{"compound": "Sr2LaAlO5", "space_group": "Fmmm", "method": "DFT-HSE06", "magnetic moment per atom [μB/atom]": 0.00}
{"compound": "Ba16TiOsW6O40", "space_group": "Cm", "method": "DFT-HSE06", "magnetic moment per atom [μB/atom]": 0.00}
{"compound": "orthorhombic NiAsSe", "space_group": "Pmn21", "method": "r2SCAN+rVV10", "magnetic moment per atom [μB/atom]": 0.00}
{"compound": "cubic CaPd3Ti4O12", "space_group": "Im-3", "method": "DFT-r2SCAN", "magnetic moment per atom [μB/atom]": 0.00}
{"compound": "Rh2Ge3Te3", "space_group": "Pca21", "method": "r2SCAN+rVV10", "magnetic moment per atom [μB/atom]": 0.00}
{"compound": "hexagonal Pd2SbTe2", "space_group": "P63/mmc", "method": "r2SCAN+rVV10", "magnetic moment per atom [μB/atom]": 0.00}
{"compound": "monoclinic CaLu4ZrN6", "space_group": "C2/m", "method": "DFT-r2SCAN", "magnetic moment per atom [μB/atom]": 0.00}
{"compound": "orthorhombic Zn16In2O19", "space_group": "Immm", "method": "DFT-r2SCAN", "magnetic moment per atom [μB/atom]": 0.00}
{"compound": "ScB3C3", "space_group": "P-62m", "method": "DFT-r2SCAN", "magnetic moment per atom [μB/atom]": 0.00}
{"compound": "orthorhombic InSn2Te2Br", "space_group": "Cmcm", "method": "r2SCAN+rVV10", "magnetic moment per atom [μB/atom]": 0.00}
{"compound": "orthorhombic GdLuScH3O3", "space_group": "Imm2", "method": "DFT-r2SCAN", "magnetic moment per atom [μB/atom]": 0.00}
{"compound": "orthorhombic ordered In0.5Al0.5N", "space_group": "Pna21", "method": "r2SCAN+rVV10", "magnetic moment per atom [μB/atom]": 0.00}